Calculated properties

* zinc-blende gallium phosphide, point defect Mg_Ga, chemical potentials referenced to the elemental phases: HSE06 (remark: not checked against measurements) ΔH_f (E_F = E_VBM + E_g/2) 0.20 eV, lowest-formation-energy charge state at midgap -1 e, formation energy at the VBM for charge state -1 1.33 eV
* B-tantala, point defect La_Ta, chemical potentials referenced to the elemental phases: rev-vdW-DF2 with HSE06 band edges (remark: not converged with the cell's size; not checked against measurements) ΔH_f (E_F = E_VBM + E_g/2) 2.15 eV, lowest-formation-energy charge state at midgap -2 e
* α-quartz germania, point defect C_Ge, chemical potentials referenced to the elemental phases: HSE06 (remark: not checked against measurements) ΔH_f (E_F = E_VBM + E_g/2) 2.83 eV, lowest-formation-energy charge state at midgap 0.00 e, formation energy at the VBM for charge state 0 2.83 eV
* cubic STO, point defect Si_O, chemical potentials referenced to the elemental phases: r2SCAN with HSE06 band edges (remark: the perfect host is probably unstable at 0 K; an unsure finite-size correction; not checked against measurements) ΔH_f (E_F = E_VBM + E_g/2) 0.87 eV, lowest-formation-energy charge state at midgap 6 e
* Al7N8Sc in No. 8, point defect Cr_Al, ordered compound, not a random alloy, Wyckoff site 2a, 4 × N at d_avg = 1.91 Å, Δμ_i = 0 for every element i (relative to the pure element): HSE06 (remark: a hybrid suits this metal reservoir poorly; not checked against measurements) ΔH_f (E_F = E_VBM + E_g/2) 2.77 eV, lowest-formation-energy charge state at midgap 0.00 e, formation energy at the VBM for charge state +2 -0.17 eV, formation energy at the VBM for charge state +1 0.36 eV, formation energy at the VBM for charge state 0 2.77 eV, formation energy at the VBM for charge state -1 6.17 eV
* Al7GaN8 in No. 8, point defect Mg_i, atomically ordered alloy, each species in equilibrium with its pure elemental phase: r2SCAN with HSE06 band edges (remark: a lower state may be missing; not checked against measurements) ΔH_f (E_F = E_VBM + E_g/2) 4.18 eV, lowest-formation-energy charge state at midgap 2 e
* ceria (cerium dioxide) in No. 225, point defect Ta_Ce, chemical potentials referenced to the elemental phases: HSE06 (remark: a hybrid suits this metal reservoir poorly; not checked against measurements) ΔH_f (E_F = E_VBM + E_g/2) 1.56 eV, lowest-formation-energy charge state at midgap 1 e, formation energy at the VBM for charge state +1 -0.25 eV
* monoclinic zirconium dioxide, point defect Sc_Zr, chemical potentials referenced to the elemental phases: HSE06 (remark: a hybrid suits this metal reservoir poorly; not checked against measurements) ΔH_f (E_F = E_VBM + E_g/2) 0.94 eV, lowest-formation-energy charge state at midgap -1 e, formation energy at the VBM for charge state -1 3.57 eV
* bixbyite In2O3 in Ia-3, Pd on In's site, on the 8a site with 6 O neighbours at a mean 2.18 Å, with the pure elements as reservoirs: rev-vdW-DF2 with HSE06 band edges (remark: not checked against measurements) ΔH_f (E_F = E_VBM + E_g/2) 2.24 eV, lowest-formation-energy charge state at midgap 1 e
* HZO in No. 2, point defect Cu_Hf, atomically ordered alloy, each species in equilibrium with its pure elemental phase: r2SCAN with HSE06 band edges (remark: not checked against measurements) ΔH_f (E_F = E_VBM + E_g/2) 9.77 eV, lowest-formation-energy charge state at midgap -2 e
* 4H-silicon carbide, point defect B_Si, Wyckoff position 2b, coordinated by 4 C at an average distance of 1.89 Å, chemical potentials referenced to the elemental phases (Δμ_i = 0): r2SCAN with HSE06 band edges (remark: not checked against measurements) ΔH_f (E_F = E_VBM + E_g/2) 1.80 eV, lowest-formation-energy charge state at midgap -1 e
* tellurium-I, point defect O_i, chemical potentials referenced to the elemental phases: HSE06 (remark: an unsure finite-size correction; a lower state may be missing; not checked against measurements) ΔH_f (E_F = E_VBM + E_g/2) -0.15 eV, lowest-formation-energy charge state at midgap 0.00 e, formation energy at the VBM for charge state 0 -0.15 eV
* beta-silicon nitride, point defect Al_i, chemical potentials referenced to the elemental phases: rev-vdW-DF2 with HSE06 band edges (remark: a lower state may be missing; not checked against measurements) ΔH_f (E_F = E_VBM + E_g/2) 3.84 eV, lowest-formation-energy charge state at midgap 1 e
* cristobalite-like germanium diselenide in No. 122, point defect La_Ge, chemical potentials referenced to the elemental phases: HSE06 (remark: a hybrid suits this metal reservoir poorly; not checked against measurements) ΔH_f (E_F = E_VBM + E_g/2) -2.52 eV, lowest-formation-energy charge state at midgap -1 e, formation energy at the VBM for charge state +1 -2.89 eV, formation energy at the VBM for charge state 0 -2.11 eV, formation energy at the VBM for charge state -1 -1.28 eV
* α-Ga2O3 in R-3c, Fe on Ga's site, with the pure elements as reservoirs: HSE06 (remark: a hybrid suits this metal reservoir poorly; not checked against measurements) ΔH_f (E_F = E_VBM + E_g/2) 0.62 eV, lowest-formation-energy charge state at midgap 0.00 e, formation energy at the VBM for charge state +2 -1.16 eV, formation energy at the VBM for charge state +1 -0.34 eV, formation energy at the VBM for charge state 0 0.62 eV, formation energy at the VBM for charge state -1 4.49 eV
* gamma-InSe in R3m, interstitial Na, with the pure elements as reservoirs: r2SCAN+rVV10 with HSE06 band edges (remark: a lower state may be missing; not checked against measurements) ΔH_f (E_F = E_VBM + E_g/2) -1.39 eV, lowest-formation-energy charge state at midgap 1 e
* GeSi3 in No. 115, point defect Mn_Ge, atomically ordered alloy, each species in equilibrium with its pure elemental phase: HSE06 (remark: a hybrid suits this metal reservoir poorly; not checked against measurements) ΔH_f (E_F = E_VBM + E_g/2) 1.79 eV, lowest-formation-energy charge state at midgap 0.00 e, formation energy at the VBM for charge state +1 1.74 eV, formation energy at the VBM for charge state 0 1.79 eV, formation energy at the VBM for charge state -1 2.33 eV
* HfO2 in Pca21, As on Hf's site, with the pure elements as reservoirs: HSE06 (remark: a hybrid suits this metal reservoir poorly; not checked against measurements) ΔH_f (E_F = E_VBM + E_g/2) 8.19 eV, lowest-formation-energy charge state at midgap -1 e, formation energy at the VBM for charge state +1 6.13 eV, formation energy at the VBM for charge state -1 11.22 eV
* wurtzite cadmium sulphide, point defect Cr_Cd, chemical potentials referenced to the elemental phases: HSE06 (remark: a hybrid suits this metal reservoir poorly; not checked against measurements) ΔH_f (E_F = E_VBM + E_g/2) 0.13 eV, lowest-formation-energy charge state at midgap 0.00 e, formation energy at the VBM for charge state +2 -0.73 eV, formation energy at the VBM for charge state +1 -0.70 eV, formation energy at the VBM for charge state 0 0.13 eV
* silicon carbodiimide nitride in No. 41, point defect P_N, Wyckoff position 8b, coordinated by 1 C at an average distance of 1.21 Å, chemical potentials referenced to the elemental phases (Δμ_i = 0): rev-vdW-DF2 with HSE06 band edges (remark: not converged with the cell's size; not checked against measurements) ΔH_f (E_F = E_VBM + E_g/2) 2.51 eV, lowest-formation-energy charge state at midgap 0.00 e
* cubic dysprosia, point defect Si_O, chemical potentials referenced to the elemental phases: r2SCAN with HSE06 band edges (remark: an unsure finite-size correction; the guest's 4f shell is frozen; not checked against measurements) ΔH_f (E_F = E_VBM + E_g/2) 6.14 eV, lowest-formation-energy charge state at midgap 4 e
* zinc-blende AlAs in F-43m, interstitial C, with the pure elements as reservoirs: rev-vdW-DF2 with HSE06 band edges (remark: a lower state may be missing; not checked against measurements) ΔH_f (E_F = E_VBM + E_g/2) 4.50 eV, lowest-formation-energy charge state at midgap 0.00 e
* wurtzite ZnO in P63mc, Be on Zn's site, with the pure elements as reservoirs: r2SCAN with HSE06 band edges (remark: not checked against measurements) ΔH_f (E_F = E_VBM + E_g/2) -2.10 eV, lowest-formation-energy charge state at midgap 0.00 e
* C in Fd-3m, interstitial Au, with the pure elements as reservoirs: HSE06 (remark: a lower state may be missing; not converged with the cell's size; the guest may have taken a host atom's site; not checked against measurements) ΔH_f (E_F = E_VBM + E_g/2) 23.75 eV, lowest-formation-energy charge state at midgap 1 e, formation energy at the VBM for charge state +2 20.73 eV, formation energy at the VBM for charge state +1 21.10 eV, formation energy at the VBM for charge state 0 24.13 eV, formation energy at the VBM for charge state -1 27.24 eV
* Al7InN8 in No. 8, point defect Ga_Al, ordered compound, not a random alloy, Wyckoff site 2a, 4 × N at d_avg = 1.91 Å, Δμ_i = 0 for every element i (relative to the pure element): HSE06 (remark: not checked against measurements) ΔH_f (E_F = E_VBM + E_g/2) 1.83 eV, lowest-formation-energy charge state at midgap 0.00 e, formation energy at the VBM for charge state 0 1.83 eV
* sinoite (disilicon dinitride oxide), point defect H_O, chemical potentials referenced to the elemental phases: HSE06 (remark: not checked against measurements) ΔH_f (E_F = E_VBM + E_g/2) 6.36 eV, lowest-formation-energy charge state at midgap 1 e, formation energy at the VBM for charge state +1 3.06 eV, formation energy at the VBM for charge state -1 10.55 eV
* tungstenite (tungsten disulfide) in No. 194, point defect Sn_S, chemical potentials referenced to the elemental phases: HSE06 (remark: not checked against measurements) ΔH_f (E_F = E_VBM + E_g/2) 3.68 eV, lowest-formation-energy charge state at midgap -1 e, formation energy at the VBM for charge state 0 3.84 eV, formation energy at the VBM for charge state -1 4.47 eV, formation energy at the VBM for charge state -2 5.59 eV
* rhombohedral bismuth telluride in No. 166, point defect B_Te, 6c lattice site, coordination shell of 3 Bi and 2 Te, mean distance 3.36 Å, best-case growth for forming this defect, boron chemical potential at 0 eV and tellurium at -0.45 eV with respect to their elemental values: r2SCAN+rVV10 with HSE06 band edges (remark: not checked against measurements) ΔH_f (E_F = E_VBM + E_g/2) 3.52 eV
* c-boron nitride, point defect F_i, chemical potentials referenced to the elemental phases: r2SCAN with HSE06 band edges (remark: a lower state may be missing; not checked against measurements) ΔH_f (E_F = E_VBM + E_g/2) 8.70 eV, lowest-formation-energy charge state at midgap 0.00 e
* tungsten(VI) oxide in No. 14, point defect Ge_W, dopant-favourable growth limit, (Δμ_Ge, Δμ_W) = (-3.25, -5.96) eV with respect to the elements: r2SCAN with HSE06 band edges (remark: not checked against measurements) ΔH_f (E_F = E_VBM + E_g/2) 3.32 eV
* rhombohedral aluminium fluoride, point defect As_F, chemical potentials referenced to the elemental phases: rev-vdW-DF2 with HSE06 band edges (remark: not converged with the cell's size; not checked against measurements) ΔH_f (E_F = E_VBM + E_g/2) 9.28 eV, lowest-formation-energy charge state at midgap 1 e
* zinc-blende indium phosphide, point defect Re_In, chemical potentials referenced to the elemental phases: rev-vdW-DF2 with HSE06 band edges (remark: not checked against measurements) ΔH_f (E_F = E_VBM + E_g/2) 2.11 eV, lowest-formation-energy charge state at midgap 0.00 e